## Ir1 Pt3 Si4 (001) surface [Pm], outermost layer Si, subsurface Pt, Pt, Si, Si and Pt
r²SCAN results
work function: 4.96 eV

## Sb8Te3 [R-3m], (01-12) surface, ending in Sb over Sb and Te
r2SCAN+rVV10 results
work function: 4.55 eV

## Co5 Ni2 (100) surface [C2/m], outermost layer Ni, subsurface Co and Co
r²SCAN results
work function: 4.47 eV

## C3 N1 Ta4 (110) surface [Pm3̄m], outermost layer half a plane of Ta₂C₂, subsurface Ta₂CN
r²SCAN results
work function: 3.81 eV

## B2 Fe5 Ga2 (001) surface [Cmce], outermost layer 2 Fe, subsurface B
r²SCAN results
work function: 4.43 eV

## Ni3PtSi2 [P4mm], (001) surface, ending in Pt over Si
r²SCAN results
work function: 4.79 eV

## O2 Sn1 V1 (011̄2) surface [R3̄m], outermost layer O, subsurface SnV
r²SCAN results
work function: 3.79 eV

## Ag1 Ba8 N2 (001) surface [C2/m], outermost layer 3 Ba, subsurface Ba
r2SCAN+rVV10 results
work function: 2.42 eV

## Ni3Te2Se4 [C2/m], (201) surface, ending in half a plane of Se over Se
r²SCAN results
work function: 5.15 eV

## S3 Sb4 (0001) surface [R3̄m], outermost layer S, subsurface Sb
r2SCAN+rVV10 results
work function: 5.05 eV

## WPt2 [Immm], (011) surface, ending in Pt over W
r²SCAN results
work function: 5.40 eV

## Ge4 La2 Ni1 Rh1 (001) surface [Amm2], outermost layer half a plane of Ge, subsurface La
r²SCAN results
work function: 3.75 eV

## Al3 Co1 Mn2 (103) surface [P4/mmm], outermost layer MnAl, subsurface CoAl
r²SCAN results
work function: 4.71 eV

## As4 Sc5 Te1 (010) surface [Immm], outermost layer As4 Sc5 Te1, subsurface As4 Sc5 Te1
r²SCAN results
work function: 3.79 eV

## Ge1 Rh2 Sc1 (001) surface [I4/mmm], outermost layer half a plane of Rh, subsurface ScGe
r²SCAN results
work function: 4.26 eV

## CaPtAs [I41md], (116) surface, ending in As over Ca
r²SCAN results
work function: 4.11 eV